Calculated properties

DFT (r2SCAN) gives Hf3Ni2CuAl3 (space group P-62m) a volume of 15.7 Å³/atom.
DFT (r2SCAN) predicts that La2Pd7Al12 (space group P-6) has a volume of 17.2 Å³/atom.
DFT (r2SCAN) predicts that Zr8Sn2Sb (space group C2/m) has a states at the Fermi level of 0.90 per eV per atom.
r²SCAN shifted to the HSE06 gap predicts that CsLuCr2O8 (space group P-3m1) has a refractive index at long wavelengths of 1.89, an electronic permittivity of 3.59, a refractive index at 589 nm of 1.97, a birefringence at long wavelengths of 0.018, a birefringence at 589 nm of 0.012 and a Abbe number of 16.
DFT (r2SCAN) predicts that Ta3GaN (space group Cmcm) has a formation energy of -0.72 eV/atom.
r²SCAN+rVV10 shifted to the HSE06 gap predicts that AgPuCl6 (space group R-3) has a calculated onset above band gap of 0.14 eV, an onset of direct absorption at 10 per μm of 1.23 eV, a direct absorption at 589 nm of 7.9 per μm and an efficiency of an ideal solar cell 0.5 μm thick by direct absorption of 27.8 %.
DFT (r2SCAN) predicts that La8IrPt2C (space group P2/m) has a formation energy of -0.61 eV/atom.
r²SCAN+rVV10 gives La4AsP2N (space group Cmcm) a field gradient Vzz (As) of 10.5 ×10²¹ V/m², a field gradient's asymmetry (As) of 0.18, a quadrupole coupling size (As) of 79.0 MHz, a highest NQR line (As) of 39.7 MHz, a field gradient Vzz (P) of 0.93 ×10²¹ V/m² and a field gradient's asymmetry (P) of 0.86.
r²SCAN+rVV10 shifted to the HSE06 gap gives IrBrCl6 (space group C2/c) a refractive index at 589 nm (along a) of 1.82, a refractive index at 589 nm (along b) of 2.09 and a refractive index at 589 nm (perpendicular to the ab plane) of 2.32.
r²SCAN+rVV10 shifted to the HSE06 gap gives CsRb2VSe4 (space group I-42m) a refractive index at long wavelengths of 2.20, an electronic permittivity of 4.86, a refractive index at 589 nm of 2.61, a birefringence at long wavelengths of 0.018, a birefringence at 589 nm of 0.154 and an onset of direct absorption at 1 per μm of 2.15 eV.
DFT (r2SCAN) gives CoPtCu (space group P4/nmm) a colour CIELAB (L*) of 86, a colour CIELAB (a*) of -1, a colour CIELAB (b*) of 4 and a colour CIELAB (C*) of 4.
hybrid DFT (HSE06) predicts that MnPdBr6 (space group C2/m) has a calculated band gap of 1.02 eV.
r²SCAN+rVV10 predicts that BiNi2Te3 (space group C2/m) has a width of hyperbolic range of 0.00 eV and a mean interband ε2 from 800 to 2500 nm of 42.
DFT (r2SCAN) predicts that La2Rh5InSi2 (space group P4/mbm) has a states at the Fermi level per eV per atom of its element (La 5d) of 0.22, a states at the Fermi level per eV per atom of its element (La 4f) of 0.020, a states at the Fermi level per eV per atom of its element (Rh 4d) of 0.26, a states at the Fermi level per eV per atom of its element (In 5s) of 0.037, a states at the Fermi level per eV per atom of its element (In 5p) of 0.23 and a states at the Fermi level per eV per atom of its element (Si 3p) of 0.12.
r²SCAN+U gives AgPb2PuO6 (space group R3) a formation energy of -1.58 eV/atom.
r²SCAN + SOC predicts that Rb4ThMo4O16 (space group C2/c) has a valence spin splitting of 0.00 meV, a valence spin splitting coefficient α of 0.00 eV Å, a conduction spin splitting of 0.00 meV and a conduction spin splitting coefficient α of 0.00 eV Å.
DFT (r2SCAN) predicts that La2RuAgC (space group P4/mmm) has an interband ε2 (3 eV) of 8.0 and an interband ε2 (5 eV) of 6.9.
DFT (r2SCAN) predicts that Mo4Rh3Pt2 (space group C2/m) has a mean Bader charge (Mo) of 0.79 e, a mean Bader charge (Rh) of -0.45 e and a mean Bader charge (Pt) of -0.92 e.
r²SCAN+rVV10 gives C20H32MnN6O12 (space group P-1) a field gradient Vzz (Mn) of 4.25 ×10²¹ V/m², a field gradient's asymmetry (Mn) of 0.22, a quadrupole coupling size (Mn) of 33.9 MHz and a highest NQR line (Mn) of 10.1 MHz.
r²SCAN+rVV10 shifted to the HSE06 gap gives RbAg2AsS4 (space group I222) a refractive index at 589 nm (along a) of 2.59, a refractive index at 589 nm (along b) of 2.61 and a refractive index at 589 nm (along c) of 2.42.
r²SCAN+rVV10 predicts that La6FeBi2 (space group Fm-3m) has a unscreened plasma energy of free electrons of 2.97 eV, a lowest plasmon of 9.94 eV, a sunlight absorbed by an opaque piece of 44 %, a daylight through a 10 nm film of 23 % and a mean interband ε2 from 800 to 2500 nm of 39.
DFT (r2SCAN) gives CaGa2TeO6 (space group C2/c) a field gradient Vzz (Ca) of 3.06 ×10²¹ V/m², a field gradient's asymmetry (Ca) of 0.44, a quadrupole coupling size (Ca) of 3.02 MHz, a highest NQR line (Ca) of 0.634 MHz, a field gradient Vzz (Ga) of 6.49 ×10²¹ V/m² and a field gradient's asymmetry (Ga) of 0.70.
DFT (r2SCAN) predicts that Sc6SiSe2S3 (space group C2/m) has an interband ε2 (0.5 eV) of 60, an interband ε2 (0.75 eV) of 22, an interband ε2 (1 eV) of 7.9, an interband ε2 (1.25 eV) of 4.5, an interband ε2 (1.5 eV) of 3.5 and an interband ε2 (2 eV) of 5.4.
DFT (r2SCAN) predicts that Ba2V4Te3O18 (space group C2/c) has an electron mass (at 17° from a) of 7.1 m_e, an electron mass (at 17° from the normal to the ab plane) of 14 m_e and an electron mass (along b) of 47 m_e.